Simulation summary

When interstitial C at the metastable form of the coincidence interface of NiAl(110) with N-terminated wurtzite AlN(000-1) (interfacial solute density of one atom per 0.93 nm², 8:11 surface cells in coincidence at 12.4°, AlN side strained by 3.7% and -2.7%) is calculated with r2SCAN meta-GGA (remark: not checked against measurements; an idealized interface, with no sites tried inside the AlN; the clean interface may be only metastable; the fracture surfaces are metastable; the conductor would break within itself first), the bulk-to-free-surface segregation energy of an interstitial solute, bulk NiAl to NiAl fracture surface (negative ⇒ segregation favoured) is -2.62 eV.